DFT results

## InGaZnO4 (amorphous, quench rate = 3 K/ps), O atom (of a hydroxyl; neighbours Zn at 2.01 Å (which has 4 O), In at 2.28 Å (6 O), In at 2.30 Å (5 O); H at 0.987 Å; 0.99 Å from the defect) at interstitial H (charge +1; as a hydroxyl; nearest metals Zn at 2.4 Å, In at 2.6 Å, In at 2.7 Å, Zn at 2.9 Å and Zn at 3.0 Å), 1 eV smearing, energy calibration from the experimental ZnO peak position
r2SCAN with half a core hole results
remark: such values missed their lab check; a learned potential made the glass
onset energy of the oxygen K-edge NEXAFS spectrum at the 0.25 Mb level: 533.31 eV
O K-edge absorption centroid position in the 528–548 eV window: 539.82 eV
X-ray absorption peak energy Ep (O K edge, 1st of 3 peaks): 534.9 eV
O K-edge NEXAFS peak energy (2nd peak out of 3): 539.6 eV
oxygen K-edge NEXAFS peak position (3rd peak out of 3): 545.1 eV

## (111) surface of TiN with a full NH overlayer where the next nitrogen layer would lie, C atom (in C7H13N2Ti; bonded to H, 2 C and Ti; one of 5 alike) of the adsorbed product of the step N-Ti(C5H5)(NMe2)2* + NH3 → N-Ti(C5H5)(NH2)(NMe2)* + HNMe2 (earlier: TiCp(NMe2)3 binds at N-H and loses NMe2 as HNMe2), surface concentration Γ = 1.08 nm⁻²
r2SCAN on r2SCAN+rVV10 geometries results
remark: an idealized termination; the product may have lower forms
Bader atomic charge q(C) in the electronic ground state: -0.13 e
spread of initial-state C 1s binding-energy shifts over like sites (maximum minus minimum): 0.15 eV

## unsupported 6-cation-layer Hf0.5Zr0.5O2 (-111) slab cleaved from the monoclinic P21/c phase, alternating Hf and Zr planes, bare slab, 2 Sc replacing Hf plus 1 O vacancy per 44 Å² in-plane cell, dopants in the topmost cation layer
r2SCAN+rVV10 results
remark: not checked against measurements
average bond-vector distortion on doping, cation layer 1 counted from the dopant side: 0.37 Å
average bond-vector distortion on doping, cation layer 2 counted from the dopant side: 0.06 Å
average bond-vector distortion on doping, cation layer 3 counted from the dopant side: 0.02 Å
average bond-vector distortion on doping, cation layer 4 counted from the dopant side: 0.01 Å
average bond-vector distortion on doping, cation layer 5 counted from the dopant side: 0.00 Å
average bond-vector distortion on doping, cation layer 6 counted from the dopant side: 0.00 Å

## LuAlSi (Cmcm), (111) top surface, current in that plane and perpendicular to [1-10], single crystal with fully diffuse surfaces
r2SCAN + a Boltzmann size-effect model results
remark: not checked against measurements; its bulk resistivity comes from a calculation that missed its lab check
295 K resistivity of a square nanowire, 5 nm × 5 nm cross-section: 45.3 μΩ-cm
295 K resistivity of a square nanowire, 10 nm × 10 nm cross-section: 29.1 μΩ-cm
295 K resistivity of a square nanowire, 20 nm × 20 nm cross-section: 20.9 μΩ-cm